First-principles data

Task: estimate the r2SCAN meta-GGA result for the Ti-Ta-Fe compound TiTa$_{4}$Fe$_{5}$ (P4/mmm).
Answer: average Bader volume per Ti atom 10.1 Å³, average Bader volume per Ta atom 14.6 Å³ and average Bader volume per Fe atom 14.6 Å³